First-principles data

With TASK, we obtain for H_i near the amorphous SiO₂/amorphous InGaZnO₄ interface, model 2 (within amorphous InGaZnO₄, 5.1 Å off interface 2, attached to 1 O in charge state q = +1, to 1 Ga in charge state q = -1) (remark: one site in one model; one charge is only metastable; the same calculation in HSE06 missed its lab check) a transition level above valence band of amorphous InGaZnO4 (+1/-1) of 2.98 eV.